Simulation summary

crystal & symmetry & case & functional & volume [Å³/atom] \\
\hline
Cu$_2$B$_2$S$_3$Se & C2 & - & r²SCAN & 14.7 \\
ordered Ge$_{0.5}$Si$_{0.5}$ & Iba2 & - & r2SCAN+rVV10+SOC & 19.4 \\
ordered PbSe$_{0.8}$Te$_{0.2}$ & R$\bar{3}$m & - & r2SCAN+rVV10 & 29.9 \\
SrMgAl4 & P6/mmm & -1% uniaxial strain along [11-20] & HISS & 22.2 \\
Ga$_2$NAs & R3m & under an applied pressure of 3 GPa & SCAN & 16.2 \\
ordered Ga$_{0.75}$Al$_{0.25}$N & P3m1 & -2.4% (0001) biaxial strain & LDA & 10.5 \\
Ga$_3$Al$_2$P$_2$Sb$_3$ & R3m & - & r²SCAN & 25.4 \\
La$_2$S$_2$Te & Immm & - & r2SCAN+D4+SOC & 35.8 \\
ordered CdS$_{0.75}$Se$_{0.25}$ & Cm & - & PET-OMAD-S (machine-learned potential) & 25.6 \\
NdPt$_{3}$Rh$_{2}$ & Cmmm, orthorhombic & - & PET-OMat-S (machine-learned potential) & 18.2 \\
Ta$_2$Pb intermetallic & I4/mmm & -1.2% (110) biaxial strain & LDA & 18.9 \\
Cu2CdSiSTe2Se & Cm & - & r²SCAN & 24.2 \\